Simulation summary

Calculations on B(C) (next to 1 Si and 3 Ti) in C2 Si1 Ti1 (space group R3m) (substitution level 1/14) with DFT (r2SCAN) yield a theoretical largest energy gap near the Fermi level of 0.889 eV and a theoretical E_LUMO − E_HOMO of 0.000 eV.
With DFT (PBE), we obtain for Pd8PI (space group P-4) an electronic density of states near the Fermi level (within about 0.4 eV) of 0.530 states/eV per atom.
With DFT (LDA), we obtain for the rutile SnO2 (110) surface (space group P42/mnm) (film 10.1 angstroms in thickness) a theoretical Eg^dir of 0.674 eV. Measurements on SnO2 (P42/mnm) find a band gap of 3.6 eV (n-type).
With MACE-MPA-0 (machine-learned potential), we obtain for tetragonal Na3SbS4 (space group P-421c) a heat of formation of -0.8 eV/atom.
Calculations on a sheet of Cl2 I2 Mn1 Ni1 (space group Cm) (number of layers: 2) with rev-vdW-DF2 (remark: doubtful) yield an E_vac − EF of 5.8 eV.
With MS2, we obtain for Hf2 N3 Ti1 (space group R32) (remark: doubtful: it includes the strain energy of another functional's geometry) an energy relative to the composition-weighted average of TiN and HfN in their P-6m2 forms of 2.424 meV per atom.
With PET-OMat-S (machine-learned potential), we obtain for Sb(As)⁰ (site 2 of 2) in As1 Ga2 Sb1 (space group Pmm2) (vs. pure elements, 24 atoms/cell) a defect formation enthalpy ΔHf of 0.4 eV.
With DFT (PBEsol), we obtain for Al1 Cd1 In1 O4 (space group R3m) (at a (0001) biaxial strain of +1.5%, indices referred to the ordered structure's axes) a theoretical largest energy gap near the Fermi level of 1.017 eV and a theoretical E_LUMO − E_HOMO of 1.017 eV.